DFT results

[r2SCAN meta-GGA] 4H-SiC, pair made of a B dopant on a Si site and a C-on-Si antisite defect, 4H polytype, charge 0, C1 symmetry, local vibrational mode: the highest of 5 found about its light atoms, mostly of atoms other than the defect's C and B, in a phonon gap (remark: further local modes may be missing): fraction of the mode's kinetic energy on one C atom 1.68 Å from the defect C atom = 0.29, kinetic-energy fraction of the mode carried by the higher-contributing of 2 C atoms 1.69 Å from the defect's C = 0.08, fraction of the mode's kinetic energy on a C atom 1.64 Å from the defect's B atom (larger fraction of 2 such atoms) = 0.08, fraction of the mode's kinetic energy on a C atom 1.69 Å from the defect C (smaller fraction of 2 such atoms) = 0.06, fraction of the mode's kinetic energy on a C atom 1.64 Å from the defect's B atom (smaller fraction of 2 such atoms) = 0.05, fraction of the mode's kinetic energy localized on the defect's C atom = 0.04
[HSE06 (partly with r2SCAN force constants) + T-matrix and Boltzmann transport] rock-salt MgO, Sb dopant on a Mg site, q = -1, without phonon-carrier scattering (remark: the same calculation in r2SCAN missed its lab check on dopants that give free carriers; the defect's scattering is probably a little low; may not be converged in the phonon mesh): lattice thermal conductivity at 300 K for a defect concentration of 1 × 10¹⁷ cm⁻³ = 54.7 W m⁻¹ K⁻¹, lattice thermal conductivity at 300 K for a defect concentration of 1 × 10¹⁸ cm⁻³ = 53.1 W m⁻¹ K⁻¹, κph (T = 300 K, n_def = 1 × 10¹⁹ cm⁻³) = 44.8 W m⁻¹ K⁻¹, kph (300 K, defect conc. 1e20 cm⁻³) = 23.2 W m⁻¹ K⁻¹, κph (T = 300 K, n_def = 1 × 10²¹ cm⁻³) = 5.84 W m⁻¹ K⁻¹